Relaxed structures from a DFT study of these cases:
- a 2-atom Zn cluster on Ta(110)
- a single Zn adatom on Ta(110)
- a 3-atom Zn cluster on Ta(110)
- a 4-atom Zn cluster on Ta(110)
- a 5-atom Zn cluster on Ta(110)
- a 6-atom Zn cluster on Ta(110)

They can include metastable forms and reference structures, such as a clean host or a free molecule. Learned potentials proposed many of the starting structures, and made any amorphous part.

A slab (Ta96Zn3), relaxed in RPBE with the first 48 atoms held:
99
Lattice="11.5673 -8.1793 0 7.7115 10.9058 0 0 0 25.8483" pbc="T T F"
Ta 7.712 -5.453 2.027
Ta 10.603 -5.452 2.027
Ta 3.856 -2.727 2.027
Ta 6.748 -2.727 2.027
Ta 9.64 -2.727 2.027
Ta 12.531 -2.727 2.027
Ta 0 0 2.027
Ta 2.892 0 2.027
Ta 5.784 0 2.027
Ta 8.676 0 2.027
Ta 11.567 0 2.027
Ta 14.459 0 2.027
Ta 1.928 2.727 2.027
Ta 4.82 2.727 2.027
Ta 7.712 2.727 2.027
Ta 10.603 2.727 2.027
Ta 13.495 2.727 2.027
Ta 16.387 2.727 2.027
Ta 3.856 5.452 2.027
Ta 6.748 5.452 2.027
Ta 9.64 5.452 2.027
Ta 12.531 5.452 2.027
Ta 5.784 8.179 2.027
Ta 8.676 8.179 2.027
Ta 9.64 -6.816 4.388
Ta 5.784 -4.09 4.388
Ta 8.676 -4.09 4.388
Ta 11.567 -4.09 4.388
Ta 1.928 -1.363 4.388
Ta 4.82 -1.363 4.388
Ta 7.712 -1.363 4.388
Ta 10.603 -1.363 4.388
Ta 13.495 -1.363 4.388
Ta 0.964 1.363 4.388
Ta 3.856 1.363 4.388
Ta 6.748 1.363 4.388
Ta 9.64 1.363 4.388
Ta 12.531 1.363 4.388
Ta 15.423 1.363 4.388
Ta 2.892 4.09 4.388
Ta 5.784 4.09 4.388
Ta 8.676 4.09 4.388
Ta 11.567 4.09 4.388
Ta 14.459 4.09 4.388
Ta 4.82 6.816 4.388
Ta 7.712 6.816 4.388
Ta 10.603 6.816 4.388
Ta 6.748 9.542 4.388
Ta 11.564 -8.174 6.728
Ta 7.711 -5.444 6.727
Ta 10.599 -5.438 6.734
Ta 13.492 -5.442 6.743
Ta 6.736 -2.733 6.724
Ta 9.632 -2.723 6.744
Ta 2.882 0.012 6.749
Ta 14.469 -0.013 6.748
Ta 7.719 2.727 6.743
Ta 10.618 2.737 6.716
Ta 13.517 2.74 6.696
Ta 16.393 2.731 6.722
Ta 3.858 5.442 6.743
Ta 6.751 5.438 6.735
Ta 9.641 5.443 6.727
Ta 12.533 5.452 6.717
Ta 5.787 8.173 6.728
Ta 8.669 8.173 6.723
Ta 11.546 8.163 6.693
Ta 12.533 -2.723 6.758
Ta 5.779 0.01 6.764
Ta 8.674 -0.001 6.779
Ta 11.572 -0.011 6.765
Ta 4.816 2.723 6.76
Ta 12.506 -6.811 8.981
Ta 8.683 -4.086 9.004
Ta 11.572 -4.088 9.009
Ta 14.453 -4.087 9.002
Ta 4.701 -1.412 8.96
Ta 7.613 -1.431 9.049
Ta 13.488 -1.356 9.045
Ta 3.856 1.352 9.041
Ta 9.75 1.438 9.034
Ta 12.651 1.392 8.97
Ta 15.468 1.367 8.999
Ta 5.771 4.094 9.013
Ta 8.666 4.087 9.009
Ta 11.58 4.093 8.997
Ta 14.456 4.09 8.979
Ta 17.331 4.1 8.976
Ta 4.841 6.812 8.981
Ta 7.731 6.803 8.977
Ta 10.607 6.811 8.979
Ta 13.488 6.807 8.999
Ta 6.749 9.542 8.983
Ta 9.594 9.538 9.003
Ta 10.584 -1.398 9.064
Ta 6.774 1.411 9.071
Zn 5.862 -0.197 11.082
Zn 8.582 0.13 11.085
Zn 11.345 0.298 11.1

A slab (Ta96Zn3), relaxed in PBEsol with the first 48 atoms held:
99
Lattice="11.3674 -8.038 0 7.5783 10.7173 0 0 0 25.4016" pbc="T T F"
Ta 7.579 -5.358 1.992
Ta 10.42 -5.358 1.992
Ta 3.789 -2.68 1.992
Ta 6.631 -2.68 1.992
Ta 9.473 -2.68 1.992
Ta 12.314 -2.68 1.992
Ta 0 0 1.992
Ta 2.842 0 1.992
Ta 5.684 0 1.992
Ta 8.526 0 1.992
Ta 11.367 0 1.992
Ta 14.209 0 1.992
Ta 1.895 2.68 1.992
Ta 4.737 2.68 1.992
Ta 7.579 2.68 1.992
Ta 10.42 2.68 1.992
Ta 13.262 2.68 1.992
Ta 16.104 2.68 1.992
Ta 3.789 5.358 1.992
Ta 6.631 5.358 1.992
Ta 9.473 5.358 1.992
Ta 12.314 5.358 1.992
Ta 5.684 8.038 1.992
Ta 8.526 8.038 1.992
Ta 9.473 -6.698 4.312
Ta 5.684 -4.019 4.312
Ta 8.526 -4.019 4.312
Ta 11.367 -4.019 4.312
Ta 1.895 -1.34 4.312
Ta 4.737 -1.34 4.312
Ta 7.579 -1.34 4.312
Ta 10.42 -1.34 4.312
Ta 13.262 -1.34 4.312
Ta 0.947 1.34 4.312
Ta 3.789 1.34 4.312
Ta 6.631 1.34 4.312
Ta 9.473 1.34 4.312
Ta 12.314 1.34 4.312
Ta 15.156 1.34 4.312
Ta 2.842 4.019 4.312
Ta 5.684 4.019 4.312
Ta 8.526 4.019 4.312
Ta 11.367 4.019 4.312
Ta 14.209 4.019 4.312
Ta 4.737 6.698 4.312
Ta 7.579 6.698 4.312
Ta 10.42 6.698 4.312
Ta 6.631 9.378 4.312
Ta 11.366 -8.033 6.612
Ta 7.58 -5.354 6.608
Ta 10.419 -5.349 6.614
Ta 13.262 -5.349 6.625
Ta 6.619 -2.692 6.597
Ta 9.468 -2.682 6.624
Ta 12.316 -2.675 6.641
Ta 2.836 0.011 6.629
Ta 5.684 0.01 6.647
Ta 11.368 -0.009 6.646
Ta 14.215 -0.012 6.629
Ta 4.734 2.676 6.642
Ta 7.583 2.683 6.624
Ta 10.433 2.693 6.595
Ta 13.284 2.692 6.576
Ta 16.111 2.684 6.605
Ta 6.632 5.349 6.615
Ta 3.788 5.35 6.625
Ta 9.473 5.354 6.608
Ta 12.315 5.359 6.597
Ta 5.686 8.032 6.612
Ta 8.519 8.033 6.605
Ta 11.345 8.024 6.575
Ta 8.525 -0.001 6.662
Ta 9.46 -6.69 8.83
Ta 12.299 -6.695 8.834
Ta 4.624 -1.394 8.813
Ta 12.428 1.391 8.817
Ta 11.383 4.033 8.85
Ta 14.212 4.022 8.832
Ta 4.751 6.695 8.834
Ta 7.592 6.689 8.83
Ta 10.419 6.693 8.832
Ta 13.249 6.683 8.85
Ta 6.632 9.377 8.837
Ta 8.543 -4.03 8.861
Ta 11.381 -4.027 8.865
Ta 14.207 -4.017 8.853
Ta 7.481 -1.443 8.883
Ta 10.379 -1.4 8.911
Ta 13.241 -1.322 8.896
Ta 3.805 1.325 8.894
Ta 15.196 1.343 8.852
Ta 6.67 1.404 8.91
Ta 9.575 1.443 8.875
Ta 5.668 4.03 8.865
Ta 8.509 4.028 8.863
Ta 9.435 9.373 8.853
Zn 5.834 -0.2 10.838
Zn 8.498 0.042 10.83
Zn 11.18 0.225 10.842

A slab (Ta96Zn4), relaxed in r2SCAN+rVV10 with the first 48 atoms held:
100
Lattice="11.4114 -8.0691 0 7.6076 10.7588 0 0 0 25.5" pbc="T T F"
Ta 7.608 -5.379 2
Ta 10.46 -5.379 2
Ta 3.804 -2.69 2
Ta 6.657 -2.69 2
Ta 9.51 -2.69 2
Ta 12.362 -2.69 2
Ta 0 0 2
Ta 2.853 0 2
Ta 5.706 0 2
Ta 8.559 0 2
Ta 11.411 0 2
Ta 14.264 0 2
Ta 1.902 2.69 2
Ta 4.755 2.69 2
Ta 7.608 2.69 2
Ta 10.46 2.69 2
Ta 13.313 2.69 2
Ta 16.166 2.69 2
Ta 3.804 5.379 2
Ta 6.657 5.379 2
Ta 9.51 5.379 2
Ta 12.362 5.379 2
Ta 5.706 8.069 2
Ta 8.559 8.069 2
Ta 9.51 -6.724 4.329
Ta 5.706 -4.035 4.329
Ta 8.559 -4.035 4.329
Ta 11.411 -4.035 4.329
Ta 1.902 -1.345 4.329
Ta 4.755 -1.345 4.329
Ta 7.608 -1.345 4.329
Ta 10.46 -1.345 4.329
Ta 13.313 -1.345 4.329
Ta 0.951 1.345 4.329
Ta 3.804 1.345 4.329
Ta 6.657 1.345 4.329
Ta 9.51 1.345 4.329
Ta 12.362 1.345 4.329
Ta 15.215 1.345 4.329
Ta 2.853 4.035 4.329
Ta 5.706 4.035 4.329
Ta 8.559 4.035 4.329
Ta 11.411 4.035 4.329
Ta 14.264 4.035 4.329
Ta 4.755 6.724 4.329
Ta 7.608 6.724 4.329
Ta 10.46 6.724 4.329
Ta 6.657 9.414 4.329
Ta 3.808 -2.693 6.632
Ta 6.647 -2.71 6.615
Ta 0.007 0.005 6.629
Ta 2.863 0.002 6.636
Ta 5.703 -0.014 6.644
Ta 14.251 0.001 6.643
Ta 1.915 2.689 6.643
Ta 10.463 2.704 6.644
Ta 13.303 2.688 6.636
Ta 16.159 2.685 6.629
Ta 9.519 5.4 6.615
Ta 12.358 5.383 6.632
Ta 15.209 5.352 6.605
Ta 8.565 8.097 6.605
Ta 10.477 -5.386 6.652
Ta 9.528 -2.693 6.67
Ta 12.369 -2.694 6.665
Ta 15.209 -2.685 6.665
Ta 8.558 0.002 6.679
Ta 11.413 0.002 6.657
Ta 17.101 0.006 6.651
Ta 4.753 2.687 6.657
Ta 7.608 2.688 6.679
Ta 6.638 5.383 6.67
Ta 8.58 -4.167 8.853
Ta 5.696 -4.028 8.89
Ta 11.408 -4.041 8.93
Ta 14.252 -4.036 8.905
Ta 7.553 -1.469 8.905
Ta 4.734 -1.352 8.907
Ta 10.508 -1.326 8.944
Ta 13.326 -1.343 8.905
Ta 0.973 1.321 8.869
Ta 6.628 1.261 8.935
Ta 12.375 1.333 8.897
Ta 3.791 1.357 8.897
Ta 9.539 1.429 8.935
Ta 15.193 1.368 8.869
Ta 18.055 1.389 8.893
Ta 5.659 4.016 8.943
Ta 11.432 4.042 8.908
Ta 14.258 4.043 8.867
Ta 17.131 3.99 8.894
Ta 8.613 4.159 8.905
Ta 4.758 6.731 8.93
Ta 10.469 6.718 8.89
Ta 7.586 6.857 8.854
Ta 9.515 9.406 8.867
Zn 9.112 -2.542 10.896
Zn 8.356 0.048 10.898
Zn 7.815 2.641 10.898
Zn 7.055 5.231 10.897

A slab (Ta96Zn4), relaxed in r2SCAN+rVV10 with the first 48 atoms held:
100
Lattice="11.4114 -8.0691 0 7.6076 10.7588 0 0 0 25.5" pbc="T T F"
Ta 7.608 -5.379 2
Ta 10.46 -5.379 2
Ta 3.804 -2.69 2
Ta 6.657 -2.69 2
Ta 9.51 -2.69 2
Ta 12.362 -2.69 2
Ta 0 0 2
Ta 2.853 0 2
Ta 5.706 0 2
Ta 8.559 0 2
Ta 11.411 0 2
Ta 14.264 0 2
Ta 1.902 2.69 2
Ta 4.755 2.69 2
Ta 7.608 2.69 2
Ta 10.46 2.69 2
Ta 13.313 2.69 2
Ta 16.166 2.69 2
Ta 3.804 5.379 2
Ta 6.657 5.379 2
Ta 9.51 5.379 2
Ta 12.362 5.379 2
Ta 5.706 8.069 2
Ta 8.559 8.069 2
Ta 9.51 -6.724 4.329
Ta 5.706 -4.035 4.329
Ta 8.559 -4.035 4.329
Ta 11.411 -4.035 4.329
Ta 1.902 -1.345 4.329
Ta 4.755 -1.345 4.329
Ta 7.608 -1.345 4.329
Ta 10.46 -1.345 4.329
Ta 13.313 -1.345 4.329
Ta 0.951 1.345 4.329
Ta 3.804 1.345 4.329
Ta 6.657 1.345 4.329
Ta 9.51 1.345 4.329
Ta 12.362 1.345 4.329
Ta 15.215 1.345 4.329
Ta 2.853 4.035 4.329
Ta 5.706 4.035 4.329
Ta 8.559 4.035 4.329
Ta 11.411 4.035 4.329
Ta 14.264 4.035 4.329
Ta 4.755 6.724 4.329
Ta 7.608 6.724 4.329
Ta 10.46 6.724 4.329
Ta 6.657 9.414 4.329
Ta 12.373 -2.7 6.643
Ta 5.712 0.01 6.643
Ta 8.573 0.027 6.616
Ta 11.436 0.013 6.6
Ta 14.273 -0.004 6.622
Ta 17.119 0.005 6.638
Ta 1.897 2.674 6.648
Ta 4.75 2.683 6.64
Ta 7.607 2.694 6.626
Ta 10.465 2.699 6.625
Ta 13.308 2.674 6.611
Ta 16.17 2.694 6.649
Ta 3.806 5.373 6.632
Ta 6.649 5.376 6.625
Ta 9.489 5.366 6.603
Ta 12.345 5.369 6.631
Ta 11.412 -8.062 6.654
Ta 10.462 -5.383 6.683
Ta 3.802 -2.687 6.676
Ta 6.645 -2.695 6.701
Ta 9.52 -2.69 6.657
Ta 2.852 -0.008 6.67
Ta 15.213 5.369 6.673
Ta 8.556 8.082 6.659
Ta 8.636 -4.048 8.937
Ta 11.427 -4.011 8.932
Ta 1.928 -1.354 8.941
Ta 4.813 -1.288 8.935
Ta 10.569 -1.299 8.852
Ta 13.349 -1.343 8.885
Ta 7.694 -1.182 8.89
Ta 0.948 1.328 8.894
Ta 12.371 1.333 8.87
Ta 15.215 1.303 8.883
Ta 18.066 1.349 8.884
Ta 3.784 1.357 8.905
Ta 6.648 1.394 8.896
Ta 9.531 1.374 8.895
Ta 14.265 3.915 8.871
Ta 2.871 4.019 8.867
Ta 5.713 4.034 8.868
Ta 8.564 4.026 8.868
Ta 11.403 4.033 8.917
Ta 17.088 4.038 8.946
Ta 4.753 6.723 8.878
Ta 7.543 6.714 8.887
Ta 10.309 6.681 8.865
Ta 13.149 6.567 8.99
Zn 6.63 -2.645 10.826
Zn 9.243 -2.388 10.904
Zn 14.953 5.515 10.899
Zn 11.576 7.868 10.883

A slab (Ta96Zn4), relaxed in r2SCAN+rVV10 with the first 48 atoms held:
100
Lattice="11.4114 -8.0691 0 7.6076 10.7588 0 0 0 25.5" pbc="T T F"
Ta 7.608 -5.379 2
Ta 10.46 -5.379 2
Ta 3.804 -2.69 2
Ta 6.657 -2.69 2
Ta 9.51 -2.69 2
Ta 12.362 -2.69 2
Ta 0 0 2
Ta 2.853 0 2
Ta 5.706 0 2
Ta 8.559 0 2
Ta 11.411 0 2
Ta 14.264 0 2
Ta 1.902 2.69 2
Ta 4.755 2.69 2
Ta 7.608 2.69 2
Ta 10.46 2.69 2
Ta 13.313 2.69 2
Ta 16.166 2.69 2
Ta 3.804 5.379 2
Ta 6.657 5.379 2
Ta 9.51 5.379 2
Ta 12.362 5.379 2
Ta 5.706 8.069 2
Ta 8.559 8.069 2
Ta 9.51 -6.724 4.329
Ta 5.706 -4.035 4.329
Ta 8.559 -4.035 4.329
Ta 11.411 -4.035 4.329
Ta 1.902 -1.345 4.329
Ta 4.755 -1.345 4.329
Ta 7.608 -1.345 4.329
Ta 10.46 -1.345 4.329
Ta 13.313 -1.345 4.329
Ta 0.951 1.345 4.329
Ta 3.804 1.345 4.329
Ta 6.657 1.345 4.329
Ta 9.51 1.345 4.329
Ta 12.362 1.345 4.329
Ta 15.215 1.345 4.329
Ta 2.853 4.035 4.329
Ta 5.706 4.035 4.329
Ta 8.559 4.035 4.329
Ta 11.411 4.035 4.329
Ta 14.264 4.035 4.329
Ta 4.755 6.724 4.329
Ta 7.608 6.724 4.329
Ta 10.46 6.724 4.329
Ta 6.657 9.414 4.329
Ta 11.409 -8.066 6.638
Ta 10.461 -5.378 6.645
Ta 13.314 -5.375 6.644
Ta 6.653 -2.707 6.624
Ta 15.211 -2.692 6.644
Ta 2.849 0.004 6.646
Ta 14.263 -0.001 6.645
Ta 17.114 0.001 6.638
Ta 10.475 2.699 6.624
Ta 13.313 2.693 6.635
Ta 16.161 2.693 6.637
Ta 6.651 5.382 6.647
Ta 9.514 5.396 6.617
Ta 12.363 5.379 6.636
Ta 15.212 5.378 6.635
Ta 8.552 8.073 6.626
Ta 11.397 8.06 6.617
Ta 9.514 -2.696 6.664
Ta 12.363 -2.691 6.656
Ta 5.703 0.006 6.658
Ta 8.57 -0.008 6.668
Ta 11.419 -0.002 6.664
Ta 4.748 2.695 6.674
Ta 7.602 2.691 6.658
Ta 12.355 -6.726 8.869
Ta 8.573 -4.091 8.906
Ta 11.425 -4.058 8.89
Ta 5.716 -4.015 8.894
Ta 14.261 -4.032 8.881
Ta 7.603 -1.451 8.883
Ta 10.488 -1.364 8.942
Ta 13.34 -1.35 8.89
Ta 4.68 -1.345 8.859
Ta 16.166 -1.337 8.869
Ta 3.772 1.335 8.932
Ta 12.421 1.35 8.906
Ta 6.555 1.417 8.908
Ta 9.609 1.385 8.883
Ta 15.217 1.362 8.874
Ta 11.397 4.018 8.894
Ta 17.102 4.028 8.874
Ta 5.705 4.068 8.932
Ta 8.534 4.105 8.859
Ta 14.227 4.061 8.872
Ta 10.456 6.728 8.869
Ta 7.617 6.753 8.887
Ta 6.659 9.413 8.877
Ta 9.485 9.396 8.886
Zn 8.809 -0.177 10.919
Zn 6.083 -0.511 10.983
Zn 8.217 2.504 10.983
Zn 7.298 0.892 12.624

A slab (Ta96Zn4), relaxed in r2SCAN+rVV10 with the first 48 atoms held:
100
Lattice="11.4114 -8.0691 0 7.6076 10.7588 0 0 0 25.5" pbc="T T F"
Ta 7.608 -5.379 2
Ta 10.46 -5.379 2
Ta 3.804 -2.69 2
Ta 6.657 -2.69 2
Ta 9.51 -2.69 2
Ta 12.362 -2.69 2
Ta 0 0 2
Ta 2.853 0 2
Ta 5.706 0 2
Ta 8.559 0 2
Ta 11.411 0 2
Ta 14.264 0 2
Ta 1.902 2.69 2
Ta 4.755 2.69 2
Ta 7.608 2.69 2
Ta 10.46 2.69 2
Ta 13.313 2.69 2
Ta 16.166 2.69 2
Ta 3.804 5.379 2
Ta 6.657 5.379 2
Ta 9.51 5.379 2
Ta 12.362 5.379 2
Ta 5.706 8.069 2
Ta 8.559 8.069 2
Ta 9.51 -6.724 4.329
Ta 5.706 -4.035 4.329
Ta 8.559 -4.035 4.329
Ta 11.411 -4.035 4.329
Ta 1.902 -1.345 4.329
Ta 4.755 -1.345 4.329
Ta 7.608 -1.345 4.329
Ta 10.46 -1.345 4.329
Ta 13.313 -1.345 4.329
Ta 0.951 1.345 4.329
Ta 3.804 1.345 4.329
Ta 6.657 1.345 4.329
Ta 9.51 1.345 4.329
Ta 12.362 1.345 4.329
Ta 15.215 1.345 4.329
Ta 2.853 4.035 4.329
Ta 5.706 4.035 4.329
Ta 8.559 4.035 4.329
Ta 11.411 4.035 4.329
Ta 14.264 4.035 4.329
Ta 4.755 6.724 4.329
Ta 7.608 6.724 4.329
Ta 10.46 6.724 4.329
Ta 6.657 9.414 4.329
Ta 11.405 -8.064 6.624
Ta 7.601 -5.375 6.635
Ta 10.458 -5.376 6.637
Ta 13.309 -5.374 6.646
Ta 3.805 -2.691 6.634
Ta 6.653 -2.69 6.635
Ta 9.51 -2.688 6.645
Ta 12.364 -2.684 6.643
Ta 2.838 -0.01 6.614
Ta 5.702 -0.017 6.623
Ta 14.259 -0.004 6.643
Ta 17.111 0.002 6.646
Ta 13.311 2.688 6.644
Ta 16.162 2.691 6.637
Ta 9.524 5.388 6.623
Ta 12.361 5.383 6.635
Ta 8.563 8.087 6.614
Ta 15.208 -2.685 6.672
Ta 8.562 -0.005 6.662
Ta 11.412 0 6.655
Ta 4.752 2.696 6.655
Ta 7.619 2.682 6.665
Ta 10.467 2.688 6.662
Ta 6.65 5.38 6.655
Ta 9.512 -6.726 8.873
Ta 12.336 -6.74 8.885
Ta 5.667 -4.007 8.872
Ta 8.542 -4.042 8.87
Ta 11.404 -4.034 8.867
Ta 14.238 -4.047 8.93
Ta 7.622 -1.399 8.908
Ta 10.473 -1.367 8.888
Ta 1.894 -1.339 8.869
Ta 4.768 -1.325 8.892
Ta 13.308 -1.341 8.88
Ta 16.17 -1.315 8.93
Ta 6.653 1.239 8.883
Ta 3.725 1.342 8.853
Ta 9.534 1.328 8.942
Ta 12.387 1.341 8.888
Ta 15.211 1.353 8.866
Ta 18.074 1.375 8.885
Ta 11.467 4.039 8.908
Ta 5.609 4.103 8.908
Ta 8.657 4.073 8.883
Ta 14.266 4.053 8.87
Ta 10.447 6.706 8.892
Ta 7.585 6.799 8.854
Zn 7.843 2.523 10.917
Zn 5.127 2.156 10.981
Zn 7.282 5.206 10.981
Zn 6.3 3.614 12.597

A slab (Ta96Zn4), relaxed in RPBE with the first 48 atoms held:
100
Lattice="11.5673 -8.1793 0 7.7115 10.9058 0 0 0 25.8483" pbc="T T F"
Ta 7.712 -5.453 2.027
Ta 10.603 -5.452 2.027
Ta 3.856 -2.727 2.027
Ta 6.748 -2.727 2.027
Ta 9.64 -2.727 2.027
Ta 12.531 -2.727 2.027
Ta 0 0 2.027
Ta 2.892 0 2.027
Ta 5.784 0 2.027
Ta 8.676 0 2.027
Ta 11.567 0 2.027
Ta 14.459 0 2.027
Ta 1.928 2.727 2.027
Ta 4.82 2.727 2.027
Ta 7.712 2.727 2.027
Ta 10.603 2.727 2.027
Ta 13.495 2.727 2.027
Ta 16.387 2.727 2.027
Ta 3.856 5.452 2.027
Ta 6.748 5.452 2.027
Ta 9.64 5.452 2.027
Ta 12.531 5.452 2.027
Ta 5.784 8.179 2.027
Ta 8.676 8.179 2.027
Ta 9.64 -6.816 4.388
Ta 5.784 -4.09 4.388
Ta 8.676 -4.09 4.388
Ta 11.567 -4.09 4.388
Ta 1.928 -1.363 4.388
Ta 4.82 -1.363 4.388
Ta 7.712 -1.363 4.388
Ta 10.603 -1.363 4.388
Ta 13.495 -1.363 4.388
Ta 0.964 1.363 4.388
Ta 3.856 1.363 4.388
Ta 6.748 1.363 4.388
Ta 9.64 1.363 4.388
Ta 12.531 1.363 4.388
Ta 15.423 1.363 4.388
Ta 2.892 4.09 4.388
Ta 5.784 4.09 4.388
Ta 8.676 4.09 4.388
Ta 11.567 4.09 4.388
Ta 14.459 4.09 4.388
Ta 4.82 6.816 4.388
Ta 7.712 6.816 4.388
Ta 10.603 6.816 4.388
Ta 6.748 9.542 4.388
Ta 10.619 -5.458 6.742
Ta 3.861 -2.729 6.722
Ta 6.741 -2.745 6.709
Ta 0.007 0.006 6.721
Ta 2.903 0.002 6.728
Ta 5.785 -0.014 6.735
Ta 11.566 0.003 6.748
Ta 14.446 0.001 6.736
Ta 17.335 0.005 6.743
Ta 1.941 2.726 6.736
Ta 4.821 2.723 6.748
Ta 10.601 2.739 6.736
Ta 13.484 2.724 6.728
Ta 16.38 2.721 6.721
Ta 15.416 5.425 6.695
Ta 9.646 5.471 6.71
Ta 12.526 5.455 6.722
Ta 8.684 8.207 6.694
Ta 9.658 -2.729 6.762
Ta 12.537 -2.731 6.757
Ta 15.418 -2.722 6.757
Ta 8.675 0.002 6.775
Ta 7.712 2.725 6.775
Ta 6.729 5.456 6.762
Ta 8.687 -4.216 8.966
Ta 5.775 -4.082 8.995
Ta 11.562 -4.098 9.038
Ta 14.452 -4.09 9.014
Ta 7.672 -1.492 9.031
Ta 4.807 -1.367 9.008
Ta 13.502 -1.361 9.014
Ta 0.985 1.342 8.979
Ta 12.536 1.349 9.004
Ta 3.85 1.378 9.004
Ta 15.402 1.385 8.98
Ta 18.302 1.403 9.002
Ta 11.582 4.093 9.007
Ta 14.457 4.098 8.975
Ta 17.365 4.051 9.002
Ta 8.717 4.218 9.032
Ta 4.825 6.824 9.038
Ta 10.613 6.808 8.995
Ta 7.702 6.944 8.965
Ta 9.642 9.535 8.975
Ta 10.648 -1.342 9.056
Ta 6.726 1.273 9.051
Ta 9.658 1.451 9.053
Ta 5.738 4.066 9.056
Zn 9.29 -2.626 11.09
Zn 8.473 0.045 11.099
Zn 7.883 2.69 11.095
Zn 7.079 5.363 11.087

A slab (Ta96Zn4), relaxed in PBEsol with the first 48 atoms held:
100
Lattice="11.3674 -8.038 0 7.5783 10.7173 0 0 0 25.4016" pbc="T T F"
Ta 7.579 -5.358 1.992
Ta 10.42 -5.358 1.992
Ta 3.789 -2.68 1.992
Ta 6.631 -2.68 1.992
Ta 9.473 -2.68 1.992
Ta 12.314 -2.68 1.992
Ta 0 0 1.992
Ta 2.842 0 1.992
Ta 5.684 0 1.992
Ta 8.526 0 1.992
Ta 11.367 0 1.992
Ta 14.209 0 1.992
Ta 1.895 2.68 1.992
Ta 4.737 2.68 1.992
Ta 7.579 2.68 1.992
Ta 10.42 2.68 1.992
Ta 13.262 2.68 1.992
Ta 16.104 2.68 1.992
Ta 3.789 5.358 1.992
Ta 6.631 5.358 1.992
Ta 9.473 5.358 1.992
Ta 12.314 5.358 1.992
Ta 5.684 8.038 1.992
Ta 8.526 8.038 1.992
Ta 9.473 -6.698 4.312
Ta 5.684 -4.019 4.312
Ta 8.526 -4.019 4.312
Ta 11.367 -4.019 4.312
Ta 1.895 -1.34 4.312
Ta 4.737 -1.34 4.312
Ta 7.579 -1.34 4.312
Ta 10.42 -1.34 4.312
Ta 13.262 -1.34 4.312
Ta 0.947 1.34 4.312
Ta 3.789 1.34 4.312
Ta 6.631 1.34 4.312
Ta 9.473 1.34 4.312
Ta 12.314 1.34 4.312
Ta 15.156 1.34 4.312
Ta 2.842 4.019 4.312
Ta 5.684 4.019 4.312
Ta 8.526 4.019 4.312
Ta 11.367 4.019 4.312
Ta 14.209 4.019 4.312
Ta 4.737 6.698 4.312
Ta 7.579 6.698 4.312
Ta 10.42 6.698 4.312
Ta 6.631 9.378 4.312
Ta 10.434 -5.361 6.624
Ta 3.793 -2.682 6.602
Ta 6.624 -2.696 6.588
Ta 9.49 -2.679 6.646
Ta 12.319 -2.682 6.639
Ta 15.152 -2.676 6.639
Ta 0.005 0.006 6.604
Ta 2.85 0.003 6.608
Ta 5.681 -0.013 6.615
Ta 11.368 0.003 6.628
Ta 14.2 -0.001 6.617
Ta 17.037 0.003 6.624
Ta 1.904 2.681 6.617
Ta 4.735 2.677 6.628
Ta 10.422 2.692 6.615
Ta 13.254 2.677 6.608
Ta 16.099 2.673 6.604
Ta 15.151 5.333 6.577
Ta 6.614 5.359 6.646
Ta 9.48 5.376 6.589
Ta 12.311 5.361 6.602
Ta 8.531 8.064 6.577
Ta 8.525 0.001 6.656
Ta 7.579 2.679 6.656
Ta 8.53 -4.14 8.82
Ta 0.965 1.324 8.83
Ta 15.138 1.356 8.83
Ta 14.207 4.023 8.825
Ta 10.431 6.695 8.843
Ta 13.252 6.701 8.843
Ta 7.574 6.819 8.82
Ta 9.476 9.373 8.826
Ta 11.354 -4.019 8.892
Ta 14.194 -4.019 8.865
Ta 7.521 -1.461 8.872
Ta 4.715 -1.344 8.86
Ta 10.47 -1.306 8.905
Ta 13.277 -1.339 8.865
Ta 6.596 1.255 8.892
Ta 12.328 1.325 8.855
Ta 3.776 1.355 8.855
Ta 9.508 1.425 8.892
Ta 17.985 1.376 8.852
Ta 5.633 3.985 8.904
Ta 11.39 4.023 8.859
Ta 17.064 3.982 8.852
Ta 8.582 4.141 8.873
Ta 4.749 6.699 8.891
Zn 9.118 -2.535 10.857
Zn 8.349 0.052 10.862
Zn 7.753 2.628 10.861
Zn 6.98 5.216 10.857
